DFT (r2SCAN) run on Mo (space group Im-3m), ordered alloy with Mg on 1 of 16 Mo sites, neutral Mo15Mg cell of symmetry Pm-3m (remark: good to about 1 Å³) finished: volume change per Mg atom relative to the pure host = 0.7 Å^3